formula & symmetry & case & theory & remark & result \\
\hline
calcium thioaluminate & R-3m, No. 166 & +3% shear strain between [1-100] and [0001] & vdW-DF3-opt2 & without LO-TO splitting & highest zone-center phonon 575 cm⁻¹ \\
MgRh2Si & P4/mmm, No. 123 & - & PBEsol & - & density of states within about 0.2 eV of the Fermi level 0.367 states/eV per atom; mean Fermi velocity 4.888 10⁵ m/s; shear modulus (Hill average) 71.07 GPa; Young's modulus (Hill average) 185.5 GPa; elastic constant C11 333.5 GPa; elastic constant C12 94.38 GPa \\
AsBa2O6Sc & Fm-3m, No. 225 & - & PBEsol & - & Poisson's ratio (Hill average) 0.233; longitudinal speed of sound in a polycrystal 6.852 km/s; transverse speed of sound in a polycrystal 4.044 km/s; elastic Debye temperature 570.3 K \\
Al4AsNPSb & I-4, No. 82 & - & HSE06 & - & calculated band gap 1.42 eV \\